First-principles data

Crystal & Space group & System & Method & Remark & Volume [Å³ per atom] \\
\hline
half-Heusler IrMnSb & - & biaxial ε$_∥$ = +0.75%, (111) plane & PBE & - & 20 \\
tetragonal SmB5P & P4mm & +1.2% [001] uniaxial strain & SevenNet-0 (machine-learned potential) & - & 12 \\
orthorhombic LaOH & Fddd & under 12 GPa & optB88-vdW & - & 16 \\
trigonal YScO$_3$ & P3m1 & - & MACE-MPA-0 (machine-learned potential) & - & 13 \\
tetragonal Al$_3$C$_2$F & P$\bar{4}$m2 & - & PET-OMat-S (machine-learned potential) & - & 11 \\
rhombohedral Mg$_6$ZnS$_7$ & R$\bar{3}$m & biaxial ε$_∥$ = -2.25%, (0001) plane & PET-OMat-S+D3(BJ) (machine-learned potential) & - & 16 \\
trigonal WMoS$_2$Se$_2$ & P$\bar{3}$m1 & uniaxial strain ε = +0.5% along [1$\bar{1}$00] & PBE+D3(BJ) & - & 19 \\
Nb3WO8 & C2/m & +1.5% uniaxial strain along [010] & SevenNet-0 (machine-learned potential) & doubtful: it relaxed to a cell whose proportions differ from the given one's by over 8% & 12 \\